At the PBE level, Au₂La [Imma, no. 74] shows a cell volume per atom of 24.5 A^3/atom.